crystal	symmetry	case	method	remark	highest optical phonon frequency at Γ [cm-1]
HfPtZn2	F-43m	-	MACE-MPA-0 (machine-learned potential)	without LO-TO splitting	167
Y₂ZrO₃	I4/mmm, #139	at the lattice parameters of Y₂ZrN₃	PBEsol	without LO-TO splitting	454